DFT results

Task: estimate the r2SCAN+rVV10 result for cubic double perovskite CrO₆SbSr₂.
Answer: magnetic moment 0.00 μB/atom